Computed values

- Cu2 Dy1 Ge2 in #139: phonons alone in r²SCAN, at 300 K electron mean free path λ at 300 K (r2SCAN) 14.3 nm
- Au4 Cu9 Sr1 in #140: phonons alone in r²SCAN, at 300 K electron mean free path λ at 300 K (r2SCAN) 15.4 nm
- Co2Sn5 in C2/c: phonons alone in r²SCAN, at 300 K electron mean free path λ at 300 K (r2SCAN) 4.5 nm
- Ω-U2Mo: phonons alone in r²SCAN, at 300 K electron mean free path λ at 300 K (r2SCAN) 2.4 nm
- Au2 Na3 in #136: phonons alone in r²SCAN, at 300 K electron mean free path λ at 300 K (r2SCAN) 14.4 nm
- DyCu2In in Fm-3m: phonons alone in r²SCAN, at 300 K electron mean free path λ at 300 K (r2SCAN) 9.6 nm
- B2 MgAg in #221: phonons alone in r²SCAN, at 300 K electron mean free path λ at 300 K (r2SCAN) 26.0 nm
- Ge1 Hf1 in #63: phonons alone in r²SCAN, at 300 K electron mean free path λ at 300 K (r2SCAN) 8.6 nm